Computed values

MgZn2SSe2(100) slab in Imm2, 9.9 Å film
functional: PBEsol+D3(BJ)
VBM depth below vacuum: 5.81 eV

Zn3SSeTe(100) slab in Imm2, 6.0 Å film
functional: DFT-HSE06
VBM depth below vacuum: 5.79 eV

MgMnBi2S4Cl2(010) slab in C2/m, 5.7 Å film
functional: DFT-PBEsol
remark: not the ground state
VBM depth below vacuum: 4.63 eV

HgC4N2H4Br2 in C2/m, (100) surface, 6.0 Å film
functional: DFT-r2SCAN
VBM depth below vacuum: 5.98 eV